crystal & system & method & remark & result \\
\hline
amorphous WO3 with 4.1 OH per nm² (a model of tungsten's native oxide) & (1-ethyl-1,4-cyclohexadiene)(ethylbenzene)ruthenium adsorbed, 1.46 nm² cell & r2SCAN+rVV10 & an electron probably moves on adsorption; crowded by its periodic images; may be too low, as electrons probably enter the slab's coarsely sampled conduction band; one patch of a glass that a learned potential made; the adsorbed molecule is an ion & shortest H–O distance between the molecule and the surface (H in the molecule, O in the surface) 2.15 Å; net Bader charge on the adsorbed molecule 0.64 e \\
reaction SiF2Br(g) + e⁻ → SiF2⁺(g) + Br⁻(g) + e⁻ & - & ωB97M-V//ωB97X-D3(BJ) & not checked against measurements & thermochemical threshold at 0 K 9.25 eV \\
bare a-InGaZnO4 & O atom (in C6H15O3Si; bonded to C and Si; one of 2 alike) of reacted Si(OEt)4 (split into C6H15O3Si (on O and Zn) and C2H5O (on Zn)), surface concentration Γ = 0.86 nm⁻² & r2SCAN ΔSCF on r2SCAN+rVV10 geometries & its lab check passed, but had no case like this; one small patch, and a learned potential made the glass; other products may be lower & BE(O 1s) relative to E_vac of the surface prior to adsorption (single-line experimental calibration) 538.33 eV; O 1s core-level shift with respect to the substrate line 2.29 eV; ΔBE_initial(O 1s) vs. substrate peak 0.77 eV; O 1s core-level shift from the substrate line (final-state part only) 1.52 eV \\
Co/Si-terminated CoSi(100) with adsorbed SiCl3I & - & rev-vdW-DF2 & - & nearest-neighbour Cl_ads–Co_surf distance 2.52 Å; nearest-neighbour I_ads–Co_surf distance 2.58 Å; longest Cl-Si bond length in the adsorbate 2.09 Å; intramolecular Si–I bond length of the adsorbed species 2.50 Å \\
amorphous hydrogenated silicon carbonitride (a-SiCN:H) containing 39 at.% hydrogen (Si36N22C28H54 model) & one H2 molecule, one cell's bottleneck site, center-to-nearest-atom distance 2.11 Å in the unperturbed glass, closest contact pair H/H at 1.90 Å, evaluated at the saddle point & r2SCAN+rVV10 & the glass is a bond-switching model; what the saddle joins is unconfirmed; the top is approximate, as no saddle converged & sum of the net Bader charges of the molecule's atoms -0.01 e; intramolecular bond length 0.744 Å; maximum atomic displacement of the glass 0.22 Å; glass-network distortion energy ΔE_dist 0.03 eV \\
amorphous 2:1:2 indium-gallium-zinc oxide & In atom (bonded to 5 O; 3.54 Å from the defect) at an O vacancy (charge 0; the missing O was bonded to 2 In, 1 Ga and 1 Zn; nearest metals Zn at 1.5 Å, In at 1.9 Å, Ga at 2.5 Å, In at 2.6 Å and Zn at 3.1 Å) & DFT-r2SCAN & not checked against measurements; a learned potential made the glass; with the core hole its sign may differ & In 1s XPS binding energy shift (initial-state approximation) referenced to the mean of all In sites in the defect-free film 0.11 eV; In 1s binding energy shift in the initial-state approximation, relative to the same atom without the defect 0.12 eV \\
gas-phase reaction Bi(OMe)3 + H2O → Bi(OH)(OMe)2 + MeOH & - & transition-state theory on ωB97M(2)//PBE0-D3(BJ) & not checked against measurements; the barrier from the reactants' complex may be much higher & log10 of the reaction frequency per molecule (s⁻¹) in 100 Pa of co-reactant at 200 °C 0.1; log10 of the reaction frequency per molecule (s⁻¹) in 100 Pa of co-reactant at 300 °C 0.5; log10 of the reaction frequency per molecule (s⁻¹) in 100 Pa of co-reactant at 400 °C 0.7 \\
4-layer stack of InSe in AbbA BccB CbbC BaaB stacking & anion positions in capital letters, lowest atomic plane first & DFT (LDA) & not checked against measurements; the LDA lacks long-range dispersion & E_b per interface 10.07 meV/Å^2 \\
surface reaction SiHCl3_ads → SiCl3_ads + H_ads on single-crystal Ru(0001) & - & optB88-vdW//rev-vdW-DF2 & the same calculation in rev-vdW-DF2 missed its lab check; it probably has a faster way to split; the saddle is mainly another motion than the bond's breaking & E_a from the adsorbed reactant 0.10 eV; TS energy vs. gas-phase reactant -0.50 eV \\
reaction Rh(chd)* + O* → Rh* + cyclo[CH(O)CH2CH2CHCHCH]* on Rh(111) & chd: 1,3-cyclohexadiene & harmonic transition-state theory on rev-vdW-DF2 & this method missed its lab check on barriers; the saddle is only one stage's, and another may be higher; DFT didn't follow the whole path & log₁₀(k_1/s⁻¹), forward step, per site with θ = 1 for each adsorbed reactant, T = 200 °C -5.8; log₁₀(k_1/s⁻¹), forward step, per site with θ = 1 for each adsorbed reactant, T = 300 °C -2.8; log₁₀(k_1/s⁻¹), forward step, per site with θ = 1 for each adsorbed reactant, T = 400 °C -0.7; log10 of the reverse rate constant in s⁻¹ at 300 °C, per site at unit coverages 3.9 \\
gas-phase DEA reaction AlH(NH2) + e⁻ → Al(NH2) + H⁻ & - & ωB97M-V//ωB97X-D3(BJ) & not checked against measurements & thermochemical threshold at 0 K 0.84 eV \\
Si(100)-(2×1):H with one H per dimer atom & reaction BuSH → SBu* + H* (by S-H scission, opening one of the surface's Si-Si bonds; BuSH = butanethiol), surface cell area 1.18 nm², p = 10 Pa & transition-state theory on optB88-vdW//r2SCAN+rVV10 & r2SCAN+rVV10 missed its lab check on sticking probabilities & log10 of the net rate per site in s⁻¹ at 150 °C, ignoring competing reactions -10.7; log10 of the net rate per site in s⁻¹ at 250 °C, ignoring competing reactions -8.7; log10 of the net rate per site in s⁻¹ at 350 °C, ignoring competing reactions -7.3; log10 of the net rate per site in s⁻¹ at 450 °C, ignoring competing reactions -6.8 \\
the gas-phase ion-pair formation e⁻ + SnHCl3 → SnHCl2⁺ + Cl⁻ + e⁻ & - & r2SCAN-D4//ωB97X-D3(BJ) & not checked against measurements & thermochemical threshold at 0 K 8.42 eV \\
the gas-phase dissociation InMe2(CH2tBu) → InMe2 + CH2tBu & - & PBE0-D3(BJ)//ωB97X-D3(BJ) & not checked against measurements & bond dissociation energy D_0 2.48 eV \\
RP Sr5Ti4O13 & (001) film at +0.5% biaxial strain, space group Ccc2 & r2SCAN+rVV10 & not checked against measurements; its symmetry isn't settled & ⟨Sr–X⟩ bond length 2.719 Å; minimum first-shell bond length R_min of Sr 2.471 Å; Sr effective coordination number 10.6; greatest distance of any Sr atom from its ideal site 0.03 Å; ⟨Ti–X⟩ bond length 1.954 Å; minimum first-shell bond length R_min of Ti 1.924 Å \\
outward H diffusion at Ir(100) & H_sub → H_ads without quantum tunneling, 1.7 atoms nm⁻², minimum-energy sites, subsurface site taken within the first 2.15 Å & rev-vdW-DF2 + harmonic transition-state theory & the real surface reconstructs, unlike this one & log₁₀[k(200 °C)/s⁻¹] 9.4; log₁₀[k(300 °C)/s⁻¹] 10.0; log₁₀[k(400 °C)/s⁻¹] 10.4 \\